Mg₁₄GaSn in Amm2, Hᵢ⁰ center, 32-site supercell
functional: DFT (LDA)
DOS near EF (about ±0.4 eV): 0.386 states/eV per atom

theta-Al2Cu in I4/mcm, Li substituting for Al, 6.25% Li
functional: DFT-r2SCAN
lattice parameter a: 6.012 Å
c-axis length: 4.780 Å
mean distance between the dopant and its 15 nearest neighbours: 2.918 Å
per-atom volume change ΔV/V0: 0.001 %